First-principles data

unsupported (010) nanosheet comprising 6 cationic layers of m-ZrO2 (P21/c), HCl adsorbed on both faces, 2 per 27 Å² on each
functional: r²SCAN+rVV10
remark: not checked against measurements; sensitive to the arrangement of H; the k-mesh can miss a band edge
depth of the bulk conduction band minimum below the mean vacuum level of the two faces: 4.38 eV

a free-standing (100) film of 7 cation layers cut from tetragonal (P42/nmc) HfO2, indexed on a 3.6 × 3.6 × 5.2 Å cell, bare
functional: one-shot HSE06 on r²SCAN+rVV10 orbitals and geometries
remark: not checked against measurements; the k-mesh can miss a band edge
depth of the bulk conduction band minimum below the mean vacuum level of the two faces: 0.55 eV

Pca2_1 Hf0.5Zr0.5O2 (011) slab in vacuum (6 cation layers), [001] polar axis, Hf and Zr on alternating atomic planes, pristine surfaces
functional: one-shot HSE06 on r²SCAN+rVV10 orbitals and geometries
remark: not checked against measurements; it may have no barrier to the lower form; only metastable; the k-mesh can miss a band edge
bulk-based EA of the positively polarized surface: 1.50 eV
EA (bulk band edge, negative polar face): 2.19 eV